Calculated properties

Al$_{3}$CuMg$_{3}$Ge$_{2}$ (P-62m) by r²SCAN → calculated E$_{gap}$ 0.00 eV
AlMg$_{16}$Ba$_{2}$ (R3m) by r²SCAN → calculated E$_{gap}$ 0.00 eV
CrInLa$_{3}$S$_{7}$ (P1) by r²SCAN → calculated E$_{gap}$ 0.71 eV
PaSr$_{2}$CsS$_{5}$ (Immm) by HSE → calculated E$_{gap}$ 2.52 eV
KGe$_{3}$TaO$_{9}$ (P-6c2) by HSE → calculated E$_{gap}$ 5.56 eV
V4O7F5 (P1) by HSE → calculated E$_{gap}$ 2.31 eV
ordered Na$_{0.625}$Li$_{0.375}$Br (R-3m) by HSE → calculated E$_{gap}$ 5.60 eV
NpSrNa$_{2}$Cl$_{8}$ (P2/m) by HSE → calculated E$_{gap}$ 2.97 eV